r2SCAN+rVV10 gives wz-GaN:Mg,Si with 8.33% Mg and 8.33% Si as percentages of all cation sites ((0001) layer under equibiaxial strain of 0%, one Ga40Mg4Si4N48 special quasi-random cell, domain-wall-free polarity inversion through the h-BN-like layered structure) an average anion displacement relative to the cations of 1.268 Å and a mean effective charge of an anion over its switching displacement of -2.98 e.
r2SCAN+rVV10 gives wz-GaN:Li,Ta with 16.7% Li and 16.7% Ta as percentages of all cation sites (stress-free, single Ga32Li8Ta8N48 special quasirandom structure, collective polarization reversal through the hexagonal-BN-like intermediate) an average anion displacement relative to the cations of 1.156 Å and a mean effective charge of an anion over its switching displacement of -2.95 e.